## Sc2S [P4/nmm]
r2SCAN results
N(E) within ~0.2 eV of E_F: 0.703 states/eV per atom